Compound & Space group & System & Method & Lattice constant a [Å] & Lattice constant c [Å] & Density [g/cm³] & Mean distance to the nearest neighbour [Å] & Mean distance from the Gd site to its 14 nearest neighbours [Å] \\
\hline
GdAu2 & P6/mmm & at 3 GPa & PBEsol & 4.674 & 3.238 & 14.94 & 2.848 & 3.160 \\